1. MgY₂NiCu in Cmmm: LDA heat of formation -0.33 eV/atom